Computed values

crystal	case	method	remark	result
CH3N(CH3)CH2CHN(CH2)CH3 surface species on a NiSi2(111) slab with silicon termination	-	RPBE//rev-vdW-DF2	the same calculation in rev-vdW-DF2 missed its lab check	formation energy w.r.t. CH4(g) + NH3(g) + H2(g) 8.00 eV
MoCl2 adsorbed on Si-terminated tetragonal MoSi2(112)	-	rev-vdW-DF2	this method missed its lab check	ΔE_f (vs. Mo(s), HCl(g), H2(g)) -2.74 eV
Al(EtCp)Cl adsorbed on Al/Co-terminated CoAl(110)	-	rev-vdW-DF2	this method missed its lab check	formation energy relative to Al(s), CH4(g), HCl(g) and H2(g) 2.88 eV
single N-for-O substitution in an amorphous oxide with cation composition In:Ga:Zn = 1:1:2	site-averaged, E_F at the CBM, relative to ½N2 and ½O2	DD-PBE0	a learned potential made the glass; not checked against measurements, and a related check on crystals missed	defect formation energy E^f[X^q] for q = +1 6.19 eV; defect formation energy E^f[X^q] for q = -1 3.25 eV
near-interfacial V_O in an amorphous HfO2/InGaZnO4 bilayer, both layers amorphous	site with 1 Hf, 1 In and 1 Zn neighbors in amorphous InGaZnO4, 0.7 Å away from interface 1, electron chemical potential at the a-InGaZnO4 VBM, with respect to O2 molecules	HISS	one site in one model; a nearby site is lower; a lower state of another sort isn't counted; a lower structure may be missing; not checked against measurements	E^f (q = +2) -1.82 eV
Ru(dmbd)(CO)2 adsorbed on Ru(10-11)	dmbd: 2,3-dimethylbutadiene	r2SCAN+rVV10//rev-vdW-DF2	the same calculation in rev-vdW-DF2 missed its lab check	formation energy relative to Ru(s), CH4(g), H2O(g) and H2(g) 6.18 eV
an interstitial O2 molecule in amorphous Ga-Zn oxide (Ga:Zn = 2:1)	at a site beside a void where it rests at charge 0 as a triplet O2 molecule, with O bonded to Zn at 2.34 Å, Zn at 2.48 Å, and O bonded to Zn at 2.37 Å, Fermi level at the conduction band minimum, against O2 gas	DFT-r2SCAN	a learned potential made the glass; not checked against measurements, and a related check on crystals missed; without dispersion; one site in one model; includes a lasting rearrangement of the glass	defect formation energy E^f[X^q] for q = 0 0.53 eV; defect formation energy E^f[X^q] for q = -1 -0.65 eV; defect formation energy E^f[X^q] for q = -2 -1.18 eV
CH3CH(CH2)OH adsorbed on the Ir (111) facet	-	rev-vdW-DF2	this method missed its lab check	formation energy w.r.t. CH4(g) + H2O(g) + H2(g) 1.56 eV
COH on tetragonal WSi2(112) with Si termination	-	RPBE//rev-vdW-DF2	the same calculation in rev-vdW-DF2 missed its lab check	formation energy w.r.t. CH4(g) + H2O(g) + H2(g) 2.46 eV
cyclo[CCCHCHCH] adsorbed on the Al-terminated (001) surface of θ-CuAl2	-	RPBE//rev-vdW-DF2	the same calculation in rev-vdW-DF2 missed its lab check; the surface itself rearranges	formation energy (reference species: CH4(g), H2(g)) 6.76 eV
Mo(cyclo[C(CH2)CHCHCHCHCH])(PhMe) adsorbed on Mo(110)	-	optB88-vdW//rev-vdW-DF2	the same calculation in rev-vdW-DF2 missed its lab check	ΔE_f (vs. Mo(s), CH4(g), H2(g)) 10.56 eV
TaF surface species on an Al3Ta(110) slab with aluminum termination	-	r2SCAN+rVV10//rev-vdW-DF2	the same calculation in rev-vdW-DF2 missed its lab check	ΔE_f (vs. Ta(s), HF(g), H2(g)) -0.22 eV
CH2 adsorbed on Si-terminated TaSi2(10-12)	-	rev-vdW-DF2	this method missed its lab check; the surface itself rearranges	formation energy (reference species: CH4(g), H2(g)) 0.53 eV
oxygen vacancy near the interface of (1-100)-oriented GaN with SiO2	0.7 Å into the amorphous SiO2 from interface 2, at a site bonded to 1 Ga + 1 Si, Fermi level at the VBM of GaN, against O2 molecules	DFT-r2SCAN	one site in one model; not converged with the cell's size; not checked against measurements	E^f (q = +2) 2.53 eV; E^f (q = +1) 3.77 eV
interstitial H near the interfaces of SiO2 on 4H-SiC(0001) and (000-1)	4.1 Å into the amorphous SiO2 from interface 2, the C face, (000-1), of 4H-SiC against SiO2, bonded to 1 O at charge +1, bonded to 1 Si at charge -1, Fermi level at the VBM of 4H-SiC, against H2 molecules	HISS	one site in one model; not checked against measurements	E^f (q = +1) -1.04 eV; E^f (q = 0) 2.32 eV; E^f (q = -1) 4.93 eV
O interstitial in amorphous In-Zn-O (In:Zn = 5:1)	site with a peroxide configuration at q = 0, O–Zn and O–In bonds of 1.95 and 2.36 Å on one O and 2.12 and 2.15 Å on the other, respectively, E_F at the CBM, referenced to ½O2	DD-PBE0	a learned potential made the glass; not checked against measurements, and a related check on crystals missed; a single hole may be bound too weakly; one site in one model	defect formation energy E^f[X^q] for q = -1 0.59 eV
single N-for-O substitution in an amorphous oxide with cation composition In:Ga:Zn = 1:3:2	O site originally coordinated by Ga (1.89 Å) and three Zn (1.99, 1.99, 2.00 Å), E_F at the CBM, referenced to ½N2 and ½O2	DD-PBE0	a learned potential made the glass; not checked against measurements, and a related check on crystals missed; a single hole may be bound too weakly; one site in one model	defect formation energy E^f[X^q] for q = 0 5.12 eV
near-interfacial V_O in an amorphous Al2O3/InGaZn4O7 bilayer, both layers amorphous	site with 1 Ga, 1 In and 1 Zn neighbors in amorphous InGaZn4O7, 3.8 Å away from interface 2, electron chemical potential at the a-InGaZn4O7 VBM, with respect to O2 molecules	HISS	one site in one model; the defect moves or rebonds away from this site; a nearby site is lower; a lower state of another sort isn't counted; not converged with the cell's size; a lower structure may be missing; not checked against measurements	E^f (q = +2) -0.57 eV
oxygen interstitial near the heterointerface of an amorphous HfO2 film on amorphous In3GaZn2O8	5.8 Å into the amorphous In3GaZn2O8 from interface 2, bonded to 1 O at charge +2, bonded to 1 Ga + 2 In + 1 Zn at charge -2, Fermi level at the VBM of amorphous In3GaZn2O8, against O2 molecules	DFT-r2SCAN	one site in one model; includes a wider rearrangement of the stack; the defect moves or rebonds away from this site; not converged with the cell's size; not checked against measurements	E^f (q = +2) 1.18 eV
Me-amd adsorbed on Si-terminated IrSi(011) (axes b < a < c)	Me-amd: N,N'-dimethylacetamidinate	rev-vdW-DF2	this method missed its lab check	formation energy w.r.t. CH4(g) + NH3(g) + H2(g) 2.43 eV
H atom adsorbed on Rh(111) at a NH precoverage of 6.0 nm⁻²	A = 1.01 nm²	optB88-vdW//rev-vdW-DF2	the same calculation in rev-vdW-DF2 missed its lab check on clean surfaces	formation energy E_f with respect to gaseous H2 -0.34 eV; ΔE_ads relative to the clean surface (positive = weaker adsorption) 0.12 eV
N-doped amorphous In-Ga-O (one N_O, In:Ga = 1:5)	O site originally coordinated by two Ga (1.87, 1.89 Å) and one In (2.13 Å), Fermi level at the CBM, referenced to ½N2 and ½O2	HISS	a learned potential made the glass; not checked against measurements, and a related check on crystals missed; one site in one model	defect formation energy E^f[X^q] for q = +1 6.11 eV; defect formation energy E^f[X^q] for q = -1 3.09 eV
O vacancy occupied by two H in amorphous In-Ga-Zn oxide with In:Ga:Zn = 1:2:1	site-averaged, E_F at the CBM, relative to ½O2 and ½H2	DFT-r2SCAN	a learned potential made the glass; not checked against measurements	defect formation energy E^f[X^q] for q = +2 2.45 eV; defect formation energy E^f[X^q] for q = 0 3.85 eV
single F-for-O substitution in an amorphous oxide with cation composition In:Ga:Zn = 3:1:2	at an O site originally bonded to Zn at 1.94 Å, Ga at 1.95 Å, Zn at 2.06 Å, In at 2.24 Å, Fermi level at the conduction band minimum, against ½F2 and ½O2	DD-PBE0	a learned potential made the glass; not checked against measurements; one site in one model; may include the glass's own relaxation	defect formation energy E^f[X^q] for q = +1 -0.27 eV